DFT results

Crystal & Symmetry & Functional & Calculated bandgap energy [eV] & measured \\
\hline
orthorhombic Li2MgSiO4 & #31 & r²SCAN & 5.68 & - \\
orthorhombic K2LiScBi2 & #72 & PBE & 0.71 & - \\
monoclinic VReO6 & #7 & HSE06 & 2.61 & - \\
orthorhombic Sc5Al2Si & #63 & PBE & 0.00 & - \\
rhombohedral CrNbF6 & #148 & r2SCAN+rVV10 & 0.42 & - \\
monoclinic BaHg(CO3)2 & #14 & HSE06 & 4.82 & - \\
Cs2AlHF4 & P4/mmm & HSE06 & 5.57 & - \\
orthorhombic Ca2RuO4 & #64 & r²SCAN & 0.00 & - \\
cubic Rb2LiLuCl6 & #225 & r2SCANh & 6.66 & - \\
CaC2-type BaO2 & - & HSE06 & 3.72 & - \\
rhombohedral Tl2O3 & #166 & HSE06 & 0.75 & Tl2O3 (Ia-3): band gap 1.4 eV (degenerate n-type) \\
CaCdSb2 & Imm2 & HSE06 & 0.00 & - \\